First-principles data

amorphous In-Ga-Zn-O (In:Ga:Zn = 4:1:1), In atom (bonded to 6 O; 3.72 Å from the defect) at interstitial H (charge -1; as H on metal; nearest metals Zn at 1.6 Å, In at 1.9 Å, Ga at 2.8 Å, In at 2.9 Å and Ga at 3.0 Å)
functional: HSE06 on r2SCAN geometries
remark: such values missed their lab check, which had only other elements; a learned potential made the glass; usually not the lowest form at this charge; includes a lasting rearrangement of the glass
quadrupole coupling constant C_Q of ¹¹⁵In: 121 MHz

a-In-Zn-O (cation ratio In:Zn = 2:1), In atom (bonded to 5 O; 3.56 Å from the defect) at an O vacancy holding two H (charge +2; as one H on metal and a hydroxyl; the missing O was bonded to 3 In and 1 Zn; nearest metals In at 2.1 Å, In at 2.1 Å, In at 2.6 Å, Zn at 2.9 Å and In at 3.2 Å)
functional: r2SCAN
remark: such values missed their lab check, which had only other elements; a learned potential made the glass
quadrupole coupling constant C_Q of ¹¹⁵In: 257 MHz
quadrupolar asymmetry: 0.88

a-In-Zn-O (cation ratio In:Zn = 1:1), In atom (bonded to 5 O; 3.02 Å from the defect) at interstitial H (charge +1; as a hydroxyl; nearest metals Zn at 2.5 Å, Zn at 2.5 Å, In at 2.7 Å, In at 3.0 Å and In at 3.0 Å)
functional: LAK on r2SCAN geometries
remark: such values missed their lab check, which had only other elements; a learned potential made the glass
quadrupole coupling constant C_Q of ¹¹⁵In: 152 MHz

a-In-Zn-O (cation ratio In:Zn = 1:2), In atom (bonded to 6 O; to 5 O without the defect; 3.58 Å from the defect) at interstitial H (charge -1; as a hydroxyl; nearest metals In at 2.4 Å, Zn at 2.5 Å, Zn at 2.5 Å, In at 2.6 Å and Zn at 3.4 Å)
functional: LAK on r2SCAN geometries
remark: such values missed their lab check, which had only other elements; a learned potential made the glass; it may ionize in a larger cell; metals trap two of the electrons, and in HSE06 such forms are almost never as stable as charge +1
quadrupole coupling constant C_Q of ¹¹⁵In: -297 MHz